At the GGA-PBEsol level, tetragonal NiCu in I4_1/amd shows a lattice constant a of 3.520 Å, a cell parameter along the c axis of 6.955 Å, a ρ of 9.419 g/cm^3, a mean nearest-neighbor separation of 2.474 Å and a minimum atomic pair distance r_min of 2.474 Å.